Calculated properties

compound & space group & case & theory & mean distance to the closest neighbouring atom [Å] & mean distance between the arsenic site and the 6 closest atoms [Å] \\
\hline
Ba2AgAsO6 & I4/m & in the Ba2AgSbO6 lattice & DFT-HSE06 & 2.082 & 1.892 \\